{"formula": "Ba₂CaB₂S₆", "sg": "C2/m, No. 12", "xc": "DFT (PBEsol)", "average volume per atom [A^3/atom]": 23.2}
{"formula": "L12 ZrPt₃", "xc": "TM", "calculated band gap [eV]": 0.00}
{"formula": "CuYSn", "sg": "P6₃mc, No. 186", "xc": "MS2", "density of states within about 0.2 eV of the Fermi energy [states/eV per atom]": 0.157}
{"formula": "Zr₂SiGeO₈", "sg": "I4̄m2, No. 119", "case": "+1% biaxial strain parallel to (110)", "xc": "DFT (PBEsol)", "average volume per atom [A^3/atom]": 11.4}
{"formula": "MgSn₂S₃", "sg": "P3̄m1, No. 164", "xc": "PET-MAD-S 1.6 (machine-learned potential)", "lowest optical phonon frequency at Γ (imaginary shown as negative) [cm-1]": 56.02}
{"formula": "Ni8Ga", "sg": "I4/mmm", "xc": "DFT (PBEsol)", "polycrystalline transverse sound velocity [km s⁻¹]": 3.187, "elastic Debye temperature θ_D [K]": 482.8}
{"formula": "LiTaSe2", "sg": "P-6m2", "xc": "SCAN", "calculated band gap [eV]": 0.68}
{"formula": "Na₂Ge₂O₅", "sg": "C2/m, No. 12", "xc": "MACE-MPA-0 (machine-learned potential)", "remark": "without LO-TO splitting", "highest phonon wavenumber at q = 0 (without LO–TO splitting) [cm-1]": 828}
{"formula": "HfTiSe₂Te₂", "sg": "Pm, No. 6", "case": "lattice fixed to that of HfZrSe₂Te₂", "xc": "BEEF-vdW", "density of states within about 0.2 eV of the Fermi energy [states/eV per atom]": 0.382}
{"formula": "Cs₂AuAs", "sg": "Cmcm, No. 63", "xc": "TASK", "direction-averaged hole mass m_h (harmonic mean) [m_e]": 1.260}
{"formula": "KNaIn₂Br₄", "sg": "P2/m, No. 10", "xc": "HSE06 hybrid DFT", "maximum zone-centre phonon frequency ω_max of the modelled cell [cm-1]": 133.6}
{"formula": "SnPtS₂Se₂", "sg": "C2/m, No. 12", "case": "+1.6% [001] uniaxial strain, lateral dimensions fixed", "xc": "PET-MAD-S 1.6+D3(BJ) (machine-learned potential)", "remark": "without LO-TO splitting", "highest phonon wavenumber at q = 0 (without LO–TO splitting) [cm-1]": 320}
{"formula": "YInO3", "sg": "Cm", "xc": "WC", "remark": "doubtful: it includes the strain energy of another functional's geometry", "energy relative to the composition-weighted average of Y₂O₃ and In₂O₃ in their C2/m forms [meV per atom]": 16.68}
{"formula": "NaO", "sg": "P6₃/mmc, No. 194", "xc": "mBEEF", "calculated band gap [eV]": 2.54}
{"formula": "CsMgCuSe₂", "sg": "Cmme, No. 67", "xc": "WC", "remark": "doubtful: it includes the strain energy of another functional's geometry", "E_f [eV/atom]": -0.92}
{"formula": "Au₃PS₄", "sg": "Pmn2₁, No. 31", "xc": "r2SCAN meta-GGA", "remark": "doubtful: it relaxed to a cell whose proportions differ from the given one's by over 8%", "direction-averaged hole mass m_h (harmonic mean) [m_e]": 1.551}